Computed values

| compound | symmetry | system | method | volume per atom [Å^3/atom] |
|---|---|---|---|---|
| Na2Pd3 | Immm | - | HISS | 20.7 |
| Co4N | Pm-3m | -1% uniaxial strain along [111] | PET-OMat-S (machine-learned potential) | 10.3 |